HfTi$_5$ in Amm2 was studied in MS-PBEl (remark: doubtful: it includes the strain energy of another functional's geometry), where its formation energy equals 0.0 eV per atom.